First-principles data

When rhombohedral Mg2SiGeO6 (R3, #146) is calculated with MACE-MPA-0 (machine-learned potential), the modulus of rigidity (Hill average) is 105.6 GPa, the isotropic Young's modulus in the Voigt–Reuss–Hill (VRH) scheme is 263.9 GPa, the highest phonon frequency at q = 0 for the cell used in the calculation is 712.5 cm-1, the formation energy referenced to the R-3 phases of MgGeO3 and MgSiO3 is 3.116 meV atom⁻¹, the Poisson's ratio (Voigt–Reuss–Hill average) is 0.250 and the speed of sound (longitudinal, polycrystalline) is 8.613 km s⁻¹.
We ran HSE06 on a neutral zinc-site vacancy (V_Zn) (site 1 of 4) in trigonal Zn4S3Se (P3m1, #156) (supercell size: 32 atoms) (remark: doubtful: the moment doesn't fit the electron count, so bands are partly filled on this k-mesh) and found that its theoretical largest Eg near the Fermi energy is 2.923 eV, its theoretical HOMO-LUMO gap is 0.000 eV, its net spin magnetisation per cell is 1 Bohr magnetons and its largest local spin magnetic moment μ_spin is 0.207 Bohr magnetons.
We ran rev-vdW-DF2 on a substitutional vanadium impurity at the tungsten site (next to 3 Se and 3 Te) in trigonal W2Se3Te (P3m1, #156) (1 in every 8 substituted) and found that its unit-cell parameter a is 3.367 Å, its c-axis length is 13.24 Å, its doped-site bond distance d_avg, averaged over the 6 nearest neighbours is 2.583 Å and its change in cell volume per atom is -0.366 %.
When a substitutional phosphorus impurity at the sulfur site (P_S) in trigonal TaMoSSe3 (P3m1, #156) (1 in every 4 substituted) is calculated with PBE, the DOS within ~0.4 eV of EF is 0.372 states/eV per atom.
We ran PBE0 on nevskite (bismuth monoselenide) and found that its theoretical largest Eg near the Fermi energy is 0.787 eV and its theoretical HOMO-LUMO gap is 0.787 eV.
When trigonal In6N5P (P3m1, #156) is calculated with PBEsol, the DOS within ~0.4 eV of EF is 0.065 states/eV per atom.
We ran LDA on the (11-20) surface plane of rhombohedral InGaAsSb (R3m, #160) (8.5 Å thick layer) and found that its E_vac − E_VBM is 4.93 eV.
When the (0 1 0) surface plane of orthorhombic SrScSn2Si2 (Amm2, #38) (8.5 Å thick layer) is calculated with PET-OMAD-S (machine-learned potential), the surface energy σ is 0.62 J/m².
When tetragonal Ga2AlAs2Sb (I-4m2, #119) is calculated with PBE, the heat of formation is -0.31 eV per atom.
We ran PBEsol on the (0 1 0) surface plane of monoclinic Ga2Al2P3As (Cm, #8) (7.9 Å thick layer) and found that its E_vac − E_CBM is 4.16 eV.
When the (100) surface of Sn3Se2Te (Immm) (8.7 Å film) is calculated with TPSS, the theoretical min. direct gap is 0.506 eV.
We ran r2SCAN on a substitutional nitrogen impurity at the oxygen site (N_O) (next to 2 Si) in orthorhombic TiSi2O6 (C222, #21) (doped with 16.7% nitrogen) and found that its net spin magnetisation per cell is 1 Bohr magnetons and its largest local spin magnetic moment μ_spin is 0.569 Bohr magnetons.
When the (0001) surface plane of beta-germanium(IV) nitride (P6_3/m, #176) (7.7 Å thick layer) is calculated with PBE, the theoretical min. direct gap is 0.820 eV.
When an ultrathin sheet of VCrBr6 is calculated with PBE, the mean nearest-neighbour (NN) spacing is 2.526 Å, the thickness d from the bottommost to the topmost atom is 2.904 Å, the unit-cell parameter a is 6.493 Å, the mean nearest-neighbour (NN) distance of chromium for a coordination number of 6 is 2.523 Å and the mean nearest-neighbour (NN) distance of vanadium for a coordination number of 6 is 2.547 Å.
When the (11-20) surface plane of hexagonal Sc2CuGeN4 (P-6m2, #187) (6.8 Å thick layer) is calculated with PET-OMAD-S (machine-learned potential), the surface energy σ is 0.77 J/m².
When the (1 0 0) surface plane of orthorhombic SrCaSi (Pnma, #62) (8.1 Å thick layer) is calculated with LDA, the E_vac − E_VBM is 2.37 eV.
When a sheet of Ge2SSe (P21/m) (2 layers) is calculated with rev-vdW-DF2, the energy of cleavage is 0.48 J/m².
When the (0001) surface plane of hcp metallic rhodium (P6_3/mmc, #194) (6.6 Å thick layer) is calculated with PBE, the surface energy σ is 2.03 J/m².
When C54 titanium disilicide (Fddd, #70) is calculated with revTPSS, the DOS within ~0.4 eV of EF is 0.350 states/eV per atom.
We ran PBE on the (0 0 1) surface plane of monoclinic GeSiO4 (P2_1/c, #14) (9.4 Å thick layer) and found that its mean nearest-neighbour (NN) spacing is 1.738 Å, its film thickness t from the outermost nuclear positions is 8.884 Å and its smallest interatomic separation is 1.641 Å.
When the (11-20) surface plane of trigonal In2AlSb3 (P3m1, #156) (4.5 Å thick layer) is calculated with LDA, the theoretical bandgap is 1.15 eV.
When the (1 0 0) surface plane of orthorhombic TiCoSi (Pnma, #62) (12.2 Å thick layer) is calculated with PBE, the DOS within ~0.2 eV of EF is 0.958 states/eV per atom.
When monoclinic InGa5Se6 (Cm, #8) is calculated with r²SCAN+D3(BJ), the harmonic mean of the directional hole effective masses is 0.297 m0.
We ran LDA on trigonal SnTaVS6 (P312, #149) and found that its magnetic moment per atom is 0.09 μB per atom.